DFT results

Crystal, Symmetry, Functional, Result
La₄GaAl intermetallic, #12, DFT-r2SCAN, absolute value of eQV_zz/h at the aluminum nucleus 7.71 MHz; max. NQR freq. (Al) 2.25 MHz
Ba₂Au₆GeSi, #12, DFT-r2SCAN, absolute value of eQV_zz/h at the germanium nucleus 3.25 MHz; max. NQR freq. (Ge) 0.540 MHz